crystal	symmetry	system	theory	calculated bandgap energy [eV]	experiment
CsTiO6Cl	P312, no. 149	-	HSE06	2.97	-
MAX-phase Zr2InN	-	-0.75% biaxial strain in the (0001) plane	HSE06	0.00	-
Al6N2PAs3	P3m1, no. 156	on the lattice of Ga6N2PAs3	HSE06	0.00	-
CuAgGa2Se4	I-4, no. 82	-	M05-2X	4.06	-
CsTlO2	R-3m	-0.75% biaxial strain in the (0001) plane	GGA-PBEsol	1.14	-
NaCl	P4_2/mnm, no. 136	-	DD-PBE0	9.05	NaCl (NaCl type, Fm-3m): band gap 8.5 eV
Zn2ScPd2	C2/m, no. 12	-	HSE12	0.00	-
CsRbK2O4	C2, no. 5	-	WC	2.19	-